Simulation summary

[HSE06+BSE] cubic monocalcium silicate perovskite (Pm-3m): 589 nm refractive index with excitonic contributions included = 1.913; vs measured: CaSiO3 (wollastonite, P-1): refractive index 1.632 (at 589 nm, single listed value)
[HSE06+BSE] Al2LuLaO6 (P4/mmm), under an applied pressure of 3 GPa: 589 nm refractive index with excitonic contributions included = 2.164
[G0W0+BSE] B4 magnesium monosulfide: 589 nm refractive index with excitonic contributions included = 2.097; vs measured: MgS (Fm-3m): refractive index 2.271 (at 589 nm, 298 K)
[G0W0+BSE] GaSiO3 (P-31m), +2.25% shear deformation between [1-100] and [0001]: 589 nm refractive index with excitonic contributions included = 1.826
[HSE06+BSE] CdSbO2F (P21/m): 589 nm refractive index with excitonic contributions included = 2.213
[HSE06+BSE] bridgmanite (magnesium metasilicate): 589 nm refractive index with excitonic contributions included = 1.793; vs measured: refractive index 1.722 (orthorhombic perovskite, single crystal, at 589 nm, least principal value)
[G0W0+BSE] 4H-carborundum, +4.5% shear deformation between [1-100] and [11-20]: 589 nm refractive index with excitonic contributions included = 2.690; vs measured: unstrained SiC (4H, P63mc): refractive index 2.64 (at 600 nm)
[G0W0+BSE] ordered Hf0.75Zr0.25O2 (Amm2), +2% equibiaxial strain in (001): 589 nm refractive index with excitonic contributions included = 2.216
[HSE06+BSE] high-temperature barium metasilicate, under an applied pressure of 3 GPa: 589 nm refractive index with excitonic contributions included = 1.796; vs measured: BaSiO3 (P212121) at ambient pressure: refractive index 1.67
[G0W0+BSE] WIn6O12 (R-3): 589 nm refractive index with excitonic contributions included = 2.265
[G0W0+BSE] C4H4Cl2 (P-1), under an applied pressure of 6 GPa: 589 nm refractive index with excitonic contributions included = 2.011
[HSE06+BSE] ordered Ba0.5Sr0.5ZrO3 (R3m), under an applied pressure of 20 GPa: 589 nm refractive index with excitonic contributions included = 2.199
[HSE06+BSE] zinc metasilicate ilmenite, +2% equibiaxial strain in (10-10): 589 nm refractive index with excitonic contributions included = 1.941; vs measured: unstrained ZnSiO3 (amorphous): refractive index 1.65 (at 589 nm)
[G0W0+BSE] ZnIn2GeO6 (R3), -1.6% uniaxial strain along [0001]: 589 nm refractive index with excitonic contributions included = 2.103
[HSE06+BSE] calcium astatide (P-3m1): 589 nm refractive index with excitonic contributions included = 2.362
[HSE06+BSE] AlN (Fm-3m), -3% uniaxial strain along [110], other dimensions held: 589 nm refractive index with excitonic contributions included = 2.339; vs measured: unstrained AlN (wurtzite, P63mc): refractive index 2.25 (at 400 nm)
[HSE06+BSE] Zn2PbSrO2S2 (P3m1): 589 nm refractive index with excitonic contributions included = 2.667
[HSE06+BSE] baddeleyite-type TaNO, under an applied pressure of 10 GPa: 589 nm refractive index with excitonic contributions included = 2.939
[HSE06+BSE] ordered Sn0.75Ge0.25O2 (C222): 589 nm refractive index with excitonic contributions included = 1.998
[HSE06+BSE] pyrite-type SiN2: 589 nm refractive index with excitonic contributions included = 2.334
[HSE06+BSE] rock-salt magnesium telluride: 589 nm refractive index with excitonic contributions included = 3.384
[G0W0+BSE] scandium oxyiodide (Pmmn): 589 nm refractive index with excitonic contributions included = 2.104
[G0W0+BSE] SbInO3 (Pnma), +3.6% shear deformation between [010] and [001]: 589 nm refractive index with excitonic contributions included = 2.568
[HSE06+BSE] SrSiO3 (Pm-3m): 589 nm refractive index with excitonic contributions included = 1.980; vs measured: SrSiO3 (monoclinic): refractive index 1.599 (at 589 nm, smaller of two listed indices)